DFT results

formula  case  theory  d_Sn–Ga (4 nearest Ga) [Å]  Sn–Ga bond-stretching stiffness for each of the 4 Ga atoms closest to Sn [eV/Å²]
gallium(III) arsenide  substitutional Sn on the As site (SnAs), charge state -1  GGA-PBEsol  2.53  7.8